DFT results

Within DFT (r2SCAN), O vacancy with added H near the amorphous HfO₂/amorphous Al₂O₃ interface (depth in a-Al₂O₃ = 0.1 Å, relative to interface 1) (remark: one site in one model; a metastable level in HSE06; the passivant doesn't stay bonded at the defect; a nearby site is lower; a lower state of another sort isn't counted; includes a wider rearrangement of the stack; the same calculation in HSE06 missed its lab check) is found to have a thermodynamic charge-state transition energy (+2/+1) measured from the valence band top of amorphous HfO₂ of 1.12 eV.
Within ωB97M(2) with measured sublimation enthalpies and rev-vdW-DF2's formation energy of the solid, the reaction 2 Al(CH3CH(CH2)CH3)3(g) + 1/2 [Cu(iPr-amd)]2(g) → CuAl(s) + Al(CH3CH(CH2)CH3)2(iPr-amd)(g) + 4 CH3C(CH2)CH3(g) + 2 H2(g) (iPr-amd: N,N'-diisopropylacetamidinate) (remark: the same calculation in ωB97M-V missed its lab check) is found to have a ΔH_r at 298 K of 0.55 eV.
Within DFT (r2SCAN), cleavage through a sheet of interstitial H in the (111) plane of metallic rhodium (Rh) (#225) (hydrogen sheet concentration 8.0/nm², equivalent to 1 in every 2 primitive planar cells, neutral supercell, split at an interlayer distance of 2.19 Å) is found to have a decohesion energy for complete rigid separation of 3.705 J/m^2.
An In atom (bonded to 5 O; to 6 O without the defect; 2.36 Å from the defect) at an O vacancy (charge +2; the missing O was bonded to 4 In; nearest metals In at 2.4 Å, In at 2.4 Å, In at 2.6 Å, In at 2.7 Å and Ga at 3.3 Å) in a-In–Ga–Zn–O with cation ratio In:Ga:Zn = 3:2:1 was studied in LAK on r2SCAN geometries (remark: such values missed their lab check, which had only other elements; a learned potential made the glass; includes a lasting rearrangement of the glass), where its C_Q(¹¹⁵In) equals 149 MHz.
Within DFT (r2SCAN), an O atom (bonded to 1 In, 1 Ga and 2 Zn; 2.53 Å from the defect) at interstitial H (charge -1; as H on metal; nearest metals In at 1.8 Å, Zn at 1.9 Å, Ga at 2.3 Å, In at 2.6 Å and In at 3.5 Å) in a-In–Ga–Zn–O with cation ratio In:Ga:Zn = 2:3:1 (remark: not checked against measurements; a learned potential made the glass; usually not the lowest form at this charge; includes a lasting rearrangement of the glass; without the cell's charged background, about 0.2 eV higher per unit of positive charge; with the core hole its sign may differ) is found to have an O 1s binding energy shift without final-state effects, relative to the O average in the defect-free film of 0.26 eV and an initial-state ΔBE(O 1s) vs. the same atom without the defect of -0.43 eV.
Within DFT (r2SCAN), an O atom (bonded to 1 In and 3 Zn; 3.35 Å from the defect) at an O vacancy (charge 0; the missing O was bonded to 4 Zn; nearest metals Zn at 1.6 Å, Zn at 1.7 Å, Zn at 1.8 Å, Zn at 1.8 Å and Ga at 3.5 Å) in a-In–Ga–Zn–O with cation ratio In:Ga:Zn = 1:1:4 (remark: not checked against measurements; a learned potential made the glass; with the core hole its sign may differ) is found to have an O 1s binding energy shift without final-state effects, relative to the O average in the defect-free film of -0.10 eV and an initial-state ΔBE(O 1s) vs. the same atom without the defect of -0.02 eV.
Within r2SCAN+rVV10 on rev-vdW-DF2 geometries, an ordered monolayer of the sulfonic acid C6H6O3S (R-SO3H → RSO3* + ½ H2, R = phenyl) on (110) face of bare tantalum (molecules packed at 4.35 per nm², 2 to a cell) (remark: this kind of calculation missed its lab check; such changes were mostly too negative; its size may be too small, as electrons may leak into the layer) is found to have a WF shift vs. uncoated substrate of -3.36 eV.
GB diffusion of Ru in fcc Ir, Σ9 (221)[11̄0] symmetric tilt boundary was studied in RPBE (remark: the same calculation in r2SCAN missed its lab check), where its substitutional Ru energy relative to the most stable Ru site there equals 0.00 eV and its substitutional ruthenium–iridium vacancy pair energy relative to the most stable ruthenium state there equals 1.31 eV.
Randomly placed Zr atoms on Si sites in nickel monosilicide (NiSi) (#62) (defect-to-lattice-site ratio 6.2:100, corresponding to 12% of the silicon positions) was studied in r2SCAN on PBEsol geometries (remark: many defects may have changed form on relaxing; a cell changed shape, which a film might not allow), where its DOS at E_F equals 0.32 states/(eV atom).
Within r2SCAN molecular dynamics, the recoil ejection of SiO3 from the surface of (101̄0) facet of β-Si₃N₄, bare before replacement of 2 N by 3 O at 6.0 nm⁻² (kick along the outward normal to the group SiO3 as a whole with ligands that it shared with its neighbours, which has 1 Si-O and 3 O-Si bonds to the surface and whose Si lies 2.42 Å below the highest atom, 1.32 nm² cell at 0 K, one trajectory after a recoil of 29.67 eV, the departing fragment being the kicked atoms with any ligands that hung on them, less any that have broken away) is found to have a kinetic energy of the departing fragment along the surface normal at t = 78.81 fs of 0.59 eV, a kinetic energy of the departing fragment along the surface normal at t = 117.92 fs of 1.05 eV, a kinetic energy of the departing fragment along the surface normal at t = 119.51 fs of 1.09 eV, a kinetic energy of the departing fragment along the surface normal at t = 127.41 fs of 1.12 eV and a kinetic energy of the departing fragment along the surface normal at t = 164.07 fs of 0.39 eV.
Within PBE0-D3(BJ)//ωB97X-D3(BJ), the reactant complex of the gas-phase abstraction Sn(CH3)4 + O → Sn(CH2)(CH3)3 + OH (triplet) (remark: not checked against measurements) is found to have an enthalpy relative to the separated reactants at 298 K of -3.0 kJ mol⁻¹.
Within LAK on r2SCAN geometries, an In atom (bonded to 6 O; 3.98 Å from the defect) at an O vacancy holding two H (charge +2; as one H on metal and a hydroxyl; the missing O was bonded to 2 In and 1 Ga; nearest metals Ga at 1.7 Å, In at 2.3 Å, In at 2.9 Å, In at 3.3 Å and Zn at 3.4 Å) in a-In–Ga–Zn–O with cation ratio In:Ga:Zn = 3:1:1 (remark: such values missed their lab check, which had only other elements; a learned potential made the glass; includes a lasting rearrangement of the glass) is found to have a C_Q(¹¹⁵In) of 175 MHz.